Calculated properties

According to MVS, the point defect La_{U} in UNCl (P4/nmm) (1 of 8 replaced) (remark: doubtful) has a density of states within about 0.4 eV of the Fermi energy of 0.283 states/eV per atom and a spin polarization near EF of 100 %.